Computed values

Calculations on a (100) slab of Cu1 Fe1 Pd2 in I4/mmm, tetragonal (7.8 Å slab) with DFT-HSE06 (remark: doubtful: the cells may be in different spin or electronic states, so their differences needn't come from the stated change) yield a magnetization M of 0.99 μ_B/atom.
With HSE12s, we obtain for the (001) surface of Ta5NbMo6 in Immm (6.8 Å film) a theoretical VBM–CBM gap of 0.00 eV.
With DFT-r2SCAN, we obtain for a (001) slab of Al2 Au1 Cu3 in I41/amd, tetragonal (23.0 Å slab) a surface energy per unit area of 1.79 J/m2.
With DFT-HSE06, we obtain for a (001) slab of Ca1 F6 Ti1 in Fm-3m, cubic (16.5 Å slab) an average nearest-neighbor distance ⟨d_NN⟩ of 1.904 Å, a slab thickness between the outermost nuclei of 16.19 Å and a smallest interatomic separation of 1.763 Å.
Calculations on F6 K1 Pd1 Rb2 in I4/m, tetragonal with HSE03 yield a mean density of states in a window of roughly ±0.4 eV centred on E_F of 0.279 states/eV per atom.
Calculations on Ga substituting for Hg (site 1 of 2) in MgCd2Hg2Te5 in Cm (1 in 6) with PET-MAD-S 1.6 (machine-learned potential) yield a substitution energy E_sub of -0.33 eV.
With DFT-r2SCAN, we obtain for a two-dimensional (2D) nanosheet of Pt1 Se3 Te1 V1 in Pm, monoclinic (1-layer) (remark: doubtful: it includes the strain energy of another functional's geometry) a formation energy per atom of -0.56 eV atom⁻¹.
Calculations on Co substituting for Mn in LaMnAl3 in R-3m (1 in 7) with AM05 yield a mean density of states in a window of roughly ±0.4 eV centred on E_F of 0.378 states/eV per atom.
With BLYP, we obtain for Hf4 N4 Sc1 in I4/m, tetragonal a theoretical VBM–CBM gap of 0.00 eV.
Calculations on Sn substituting for P (site 1 of 5) in Ga5AlP5As in P3m1 (1 in 15) with DFT (LDA) (remark: doubtful: it includes the strain energy of another functional's geometry) yield a substitution energy E_sub of 1.85 eV.
Calculations on Ba1 Cu1 O1 S1 in Pmmm, orthorhombic with PBEsol+DMFT yield a largest paramagnetic-state d-shell local moment at long times of 0.007 Bohr magnetons, a largest instantaneous d-shell magnetic moment of 0.367 Bohr magnetons and a mass enhancement m*/m of 1.001.
With optPBE-vdW, we obtain for a (100) slab of Sn1 Te5 in P2/m, monoclinic (21.9 Å slab) a mean density of states in a window of roughly ±0.2 eV centred on E_F of 0.674 states/eV per atom.